* [Cr(C3H4N2)2(H2O)4]³⁺ in aqueous solution, octahedral, quartet, ligand bound by 2 ring N, protonated at ring N ×2; ligand, in any protonation state: imidazole: B3LYP-D4/C-PCM with no outer waters O-H bond distance (most positive H) 0.974 Å, zero-point energy correction 655.3 kJ/mol, CN of Cr 6
* [MoO2(C2HO4)2(H2O)] dissolved in water, distorted octahedral, singlet, ligand bound by 3 carboxyl O, protonated at carboxyl O ×2; ligand, in any protonation state: oxalate: B3LYP-D4/C-PCM with no outer waters O-H bond distance (most positive H) 0.981 Å, zero-point energy correction 284.4 kJ/mol, CN of Mo 6